DFT results

Task: estimate the PBEsol result for W$_{2}$Hf$_{2}$N$_{5}$(010) (C2/m) (8.5 Å film).
Answer: specific surface energy 1.47 J m-2

Task: estimate the PBEsol result for a neutral Sb antisite on the In site ($\mathrm{Sb_{In}}$) in GaInSb$_{2}$ (Cm) (36-atom cell).
Answer: average displacement of first-nearest-neighbor atoms away from the defect site 0.021 angstrom and maximum change in position of a host atom 0.078 angstrom

Q: What does r2SCAN give for Ta at the Nb position ($\mathrm{Ta_{Nb}}$) (site 1 of 5) in NbSiC$_{2}$ (Pm) (20% Ta)?
A: The density of states within about 0.4 eV of the Fermi energy is 0.292 states/eV per atom.

Task: estimate the BLYP result for Tl$_{2}$Na$_{8}$Cl$_{3}$F$_{5}$Br$_{2}$ (Pm).
Answer: harmonic mean of the directional hole effective masses 0.895 m_0

Q: What does PBE+D2 give for B20 CoSi(001) (8.8 Å film)?
A: The vacuum work function is 4.52 eV.
When CoSi (P213) is measured, the work function is 4.87 eV (polycrystal).

Q: What does PBEsol give for the (001) surface of PdNiSi2 (P21) (4.6 Å film)?
A: The density of states within about 0.2 eV of the Fermi energy is 0.385 states/eV per atom.

Task: estimate the PBEsol result for a neutral Hf vacancy defect ($\mathrm{Vac_{Hf}}$) in Hf$_{3}$Si$_{3}$N$_{8}$ (R3) (28-atom cell).
Answer: average displacement of first-nearest-neighbor atoms away from the defect site 0.054 angstrom and maximum change in position of a host atom 0.384 angstrom

Q: What does PBE+D4 give for Cd$_{5}$S$_{3}$Te$_{2}$(100) (I$\bar{4}$m2) (6.6 Å film)?
A: The valence band maximum below the vacuum level is 5.13 eV.

Task: estimate the PBE+D3 result for KCsH$_{2}$F$_{4}$ (I422) (remark: doubtful: the cell is unstable against strain in DFT).
Answer: bulk elastic modulus 28 GPa

Task: estimate the MACE-MPA-0 (machine-learned potential) result for Pt substituting for Ag in Ag (Fm-3m) (1 in 27).
Answer: energy of substitution -0.04 eV

Q: What does optB88-vdW give for an atomically thin sheet of Mo$_{2}$WS$_{2}$Se$_{4}$ (Cm) (2 layers) (remark: doubtful)?
A: The CBM effective mass is 0.74 m_0.

Q: What does PBEsol give for Al$_{2}$B$_{3}$As$_{5}$ (R3m)?
A: The calculated minimum direct band gap is 0.638 eV.

Task: estimate the AM05 result for rutile-type RuO$_{2}$(100) (8.9 Å film) (remark: doubtful: it includes the strain energy of another functional's geometry).
Answer: specific surface energy 1.58 J m-2

Task: estimate the PET-MAD-S 1.6 (machine-learned potential) result for TaTiSi$_{4}$ (P2$_{1}$/m).
Answer: heat of formation -0.45 eV per atom

Task: estimate the PBEsol result for TiIn$_{2}$MgN$_{4}$ (P$\bar{6}$m2).
Answer: harmonic mean of the directional hole effective masses 0.328 m_0, modulus of rigidity (Hill average) 50.52 GPa, E$_{VRH}$ 136.5 GPa, single-crystal elastic constant C11 240.3 GPa and single-crystal elastic constant C12 189.2 GPa

Q: What does HSE06@PBE give for hexagonal La$_{2}$O$_{3}$(0001) (6.0 Å film)?
A: The valence band maximum below the vacuum level is 6.69 eV.